Simulation summary

Formula	Space group	System	Method	Remark	Highest-frequency Γ mode without LO–TO splitting [1/cm]
InGaAs2	P3m1	-0.5% biaxial strain in the (0001) plane	PET-OMat-S (machine-learned potential)	without LO-TO splitting	230
NaAgO	F-43m, #216	-	GGA-PBE	without LO-TO splitting	223
Hg2SSe	Cm	-	Stillinger-Weber (force field)	without LO-TO splitting	340
Al$_{3}$AsSb$_{2}$	Imm2, #44	-	r²SCAN	without LO-TO splitting	346
WRuAgAl	F-43m, #216	-	PET-OMAD-S (machine-learned potential)	without LO-TO splitting	269
Ba$_{2}$RuNbO$_{6}$	P4/mmm, #123	-	MACE-MPA-0 (machine-learned potential)	without LO-TO splitting	568
InGaSb2	P3m1	-	PBE+D3(BJ)	without LO-TO splitting	222
HfZr	Pm-3m	-	GGA-PBE	without LO-TO splitting	153
AgAlS$_{2}$ (silver aluminum sulfide)	P3m1, #156	+1% uniaxial strain along [1-100]	r²SCAN	without LO-TO splitting	442
Cd4SSeTe2	P-42m	-	Stillinger-Weber (force field)	without LO-TO splitting	340
MnPt$_{2}$Ni$_{9}$	P-3m1, #164	-	SevenNet-l3i5 (machine-learned potential)	without LO-TO splitting	264
MgZnO$_{2}$	R3m, #160	-	r2SCAN+D3(BJ)-ATM	without LO-TO splitting	561
NiHgZn2	P4/mmm	-	PET-OMat-S (machine-learned potential)	without LO-TO splitting	206
IrAgCu2	P2/m	-	PET-OMat-S (machine-learned potential)	without LO-TO splitting	235
RuPd2Ni3Si3	Amm2	-	revPBE	without LO-TO splitting	387
Ga$_{2}$AlN$_{3}$	Imm2, #44	-	GGA-PBEsol	without LO-TO splitting	698